Calculated properties

compound & case & theory & remark & result \\
\hline
reaction Al(CH3CH(CH2)CH3)2F* → Al(CH3CH(CH2)CH3)F* + CH3CH(CH2)CH3* on Al-terminated D023-ZrAl3(110) & - & optB88-vdW//rev-vdW-DF2 & this method puts whole depositions too far uphill & reaction energy E_rxn, non-interacting separate adsorbates -0.14 eV \\
reaction CH4* → CH3* + H* on Al-terminated γ-TiAl(110) precovered with 4.4 Al(CH3) per nm² & 1.37 nm² cell & RPBE//rev-vdW-DF2 & not checked against measurements & reaction energy E_rxn, non-interacting separate adsorbates 0.90 eV \\
F-terminated β-Ga2O3(010) (11.6 F/nm²) & ligand transfer F* + AlCl(CH3)2 → CH3* + AlFCl(CH3), which hands CH3 to a top Ga atom (originally bonded to 3 F and 2 O; already with 2 CH3 in place of as many F; already 2.8 Å from its original site), 1.37 nm² cell & ωB97M-V//r2SCAN+rVV10 & not checked against measurements; other bonds change too; the surface is metastable, as it has a lower form & energy of the separated products relative to the separated reactants -0.40 eV \\
hfac ligand loss from Ir(hfac)(CO)* to give Ir(CO)* and hfac* on Ir(100) & hfac: hexafluoroacetylacetonate & RPBE//rev-vdW-DF2 & this method puts whole depositions too far uphill; a bond is so stretched that an adsorbate may be little more than its pieces & reaction energy E_rxn, non-interacting separate adsorbates -0.22 eV \\
the reaction CH3OH* → CH3O* + H* on Ru(0001) precovered with 2.0 CH2CHCHCH2 per nm² & 1.02 nm² cell & r2SCAN+rVV10//rev-vdW-DF2 & not checked against measurements & reaction energy E_rxn, non-interacting separate adsorbates -0.65 eV \\
α-cristobalite SiO2(101) with 4.9 single silanols per nm² & reaction Ga-O-H* + Ti(OMe)4 → Ga-O-Ti(OMe)3* + MeOH (next cycle's ligand exchange; following O-H* + GaMe3 → O-GaMe2* + CH4 and then O-GaMe2* + H2O → O-GaMe(OH)* + CH4 and then O-GaMe(OH)* + H2O → O-Ga(OH)2* + CH4; the grafted Ga is bonded to one O and one OH of the surface), 1.63 nm² cell & HSE06-D3(BJ)//r2SCAN+rVV10 & not checked against measurements; the reference surface relaxed to a lower form; the starting fragment isn't quite the equation's & E_rxn (non-interacting reactants to non-interacting products) -0.17 eV; overall reaction energy at the most favourable site found (isolated reactants → isolated products) -0.69 eV; ΔE (separated reactants → adsorbed products, before desorption) -1.25 eV; ΔE_des (gaseous product) 1.08 eV \\
NH3* + Cl* -> NH2* + HCl* on Al/Cu-terminated η2 CuAl (001) (lattice parameters b < c < a) & - & rev-vdW-DF2 & not checked against measurements & reaction energy E_rxn, non-interacting separate adsorbates 1.31 eV \\
cleavage of SiH2Cl2* into SiH2Cl* + Cl* on a NbSi2(10-12) slab terminated by Si and pre-covered by 7.8 CH3O per nm² & 1.53 nm² cell & r2SCAN+rVV10//rev-vdW-DF2 & not checked against measurements; the surface itself rearranges; an adsorbed state may be short-lived; it may split as it lands; the layer rearranges into a higher form than its reference, and a lower one may exist & reaction energy E_rxn, non-interacting separate adsorbates 0.34 eV \\